* Sc4S2TeSeH4 [C2/m]: r2SCAN meta-GGA (remark: doubtful) total (electronic + ionic) dielectric constant 24